Computed values

When TaAl3 (I4/mmm) (D022 structure, in biaxial tension in (100), equal strains in the plane, free along its normal) is calculated with DFT-r2SCAN (remark: past the first instability in r2SCAN), the distance between the Ta-Al neighbours that the load stretches most (at 9% biaxial strain) is 3.144 Å, the distance between the Ta-Al neighbours that the load stretches most (at 10% biaxial strain) is 3.177 Å, the distance between the Ta-Al neighbours that the load stretches most (at 11% biaxial strain) is 3.207 Å and the distance between the Ta-Al neighbours that the load stretches most (at 12% biaxial strain) is 3.231 Å.